{"compound": "orthorhombic RbAgGaF5", "space_group": "Pmmm", "method": "PBEsol+D3", "cell volume per atom [Å3/atom]": 16.5}
{"compound": "PdPt5", "space_group": "C2/m", "method": "DFT-r2SCAN", "lowest ω_opt(Γ) (< 0 if imaginary) [1/cm]": 79.42}
{"compound": "CsCl-type IrGa", "space_group": "Pm-3m", "method": "PET-OMAD-S (machine-learned potential)", "B0 [GPa]": 220}
{"compound": "tetragonal KCl2F", "space_group": "P4/mmm", "method": "DFT-PBEsol", "remark": "doubtful", "direction-averaged hole mass mh (harmonic mean) [m₀]": 2.079}
{"compound": "rhombohedral NaRhS2", "space_group": "R-3m", "method": "DFT-PBEsol", "remark": "doubtful", "static k value": 14.9}
{"compound": "Hf4PtRh", "space_group": "P4/mmm", "method": "DFT (LDA)", "remark": "doubtful: it includes the strain energy of another functional's geometry", "formation energy per atom [eV per atom]": -0.67}
{"compound": "monoclinic LaAuSe2", "space_group": "C2/m", "system": "-3% (001) biaxial strain", "method": "rMS-RPBEl", "cell volume per atom [Å3/atom]": 31.5}
{"compound": "hexagonal Nb3Mo3Ge2Si", "space_group": "P-62m", "method": "DFT-PBEsol", "elastic modulus C33 [GPa]": 324.0, "elastic modulus C44 [GPa]": 132.4, "Poisson's ratio (Voigt–Reuss–Hill average)": 0.287, "longitudinal wave speed cL in a polycrystal [km/s]": 6.510, "transverse elastic wave velocity in the polycrystal [km/s]": 3.556, "Debye temperature from elastic constants [K]": 473.8}